When Ca<sub>3</sub>Rh in #62 is calculated with r2SCAN, the E<sub>form</sub> is -0.30 eV/atom. When CaLa3Al8 in P3m1 is calculated with r2SCAN, the E<sub>form</sub> is -0.47 eV/atom. We ran r2SCAN+rVV10 on KAmBr<sub>3</sub> in #63 and found that its E<sub>form</sub> is -2.03 eV/atom. We ran r2SCAN+rVV10 on RaSrTe<sub>2</sub> in #166 and found that its E<sub>form</sub> is -2.00 eV/atom. When BaCeUS6 in P-31c is calculated with r2SCAN+rVV10, the E<sub>form</sub> is -1.75 eV/atom. When CsHgF<sub>5</sub> in #74 is calculated with r2SCAN, the E<sub>form</sub> is -1.67 eV/atom. We ran r2SCAN on Cu6ZnFe2Sn3S12 in I-4 and found that its E<sub>form</sub> is -0.51 eV/atom. When ScNi<sub>6</sub>Si<sub>4</sub> in #187 is calculated with r2SCAN, the E<sub>form</sub> is -0.67 eV/atom. We ran r2SCAN+rVV10 on Rb<sub>2</sub>Ba<sub>3</sub>Cu<sub>2</sub>Sb<sub>2</sub>S<sub>10</sub> in #12 and found that its E<sub>form</sub> is -1.25 eV/atom. We ran r2SCAN+rVV10 on K<sub>3</sub>PrBi<sub>2</sub>Se<sub>6</sub> in #12 and found that its E<sub>form</sub> is -1.29 eV/atom. We ran r2SCAN on Ca6Zn5Al in Cmmm and found that its E<sub>form</sub> is -0.23 eV/atom. We ran r2SCAN on Ba<sub>2</sub>La<sub>3</sub>Cu<sub>2</sub>CmO<sub>10</sub> in #38 and found that its E<sub>form</sub> is -2.86 eV/atom. When PdAu<sub>2</sub>F<sub>6</sub> in #2 is calculated with r2SCAN+rVV10, the E<sub>form</sub> is -1.14 eV/atom. We ran r2SCAN on YCuZn<sub>2</sub> in #63 and found that its E<sub>form</sub> is -0.35 eV/atom. We ran r2SCAN+rVV10 on AgGaSnTe<sub>4</sub> in #82 and found that its E<sub>form</sub> is -0.25 eV/atom. When Y<sub>2</sub>Pt<sub>2</sub>Ge in #15 is calculated with r2SCAN, the E<sub>form</sub> is -1.18 eV/atom. When RbBiF6 in P42/mcm is calculated with r2SCAN, the E<sub>form</sub> is -2.38 eV/atom. When Mg<sub>3</sub>Ag<sub>2</sub>Zn in #65 is calculated with r2SCAN, the E<sub>form</sub> is -0.17 eV/atom. When K<sub>2</sub>InNpBr<sub>6</sub> in #14 is calculated with r2SCAN+U, the E<sub>form</sub> is -1.73 eV/atom. We ran r2SCAN on Rb2HfF6 in P42/mnm and found that its E<sub>form</sub> is -3.67 eV/atom. When ScFe<sub>5</sub>Ga<sub>7</sub> in #44 is calculated with r2SCAN, the E<sub>form</sub> is -0.25 eV/atom. We ran r2SCAN on Y<sub>3</sub>Mn<sub>2</sub>Fe<sub>7</sub> in #166 and found that its E<sub>form</sub> is 0.05 eV/atom. When Na3ErY2S6 in C2/m is calculated with r2SCAN, the E<sub>form</sub> is -2.15 eV/atom. We ran r2SCAN on Sc<sub>6</sub>Fe<sub>2</sub>Ir in #71 and found that its E<sub>form</sub> is -0.27 eV/atom. We ran r2SCAN+rVV10 on Cs<sub>2</sub>PbCl<sub>4</sub> in #139 and found that its E<sub>form</sub> is -1.95 eV/atom. When lithium magnesium orthophosphate in #62 is calculated with r2SCAN, the E<sub>form</sub> is -2.77 eV/atom. When Sc<sub>14</sub>HfIn in #123 is calculated with r2SCAN, the E<sub>form</sub> is 0.00 eV/atom. We ran r2SCAN on HoYAc<sub>2</sub>O<sub>6</sub> in #14 and found that its E<sub>form</sub> is -3.77 eV/atom. We ran r2SCAN on Ta3Mo in Immm and found that its E<sub>form</sub> is -0.12 eV/atom. When NbNiAl in Amm2 is calculated with r2SCAN, the E<sub>form</sub> is -0.47 eV/atom. We ran r2SCAN+rVV10 on La<sub>3</sub>RhTe<sub>2</sub> in #139 and found that its E<sub>form</sub> is -1.43 eV/atom. We ran r2SCAN on vanadium dodecaberyllide in #139 and found that its E<sub>form</sub> is -0.11 eV/atom.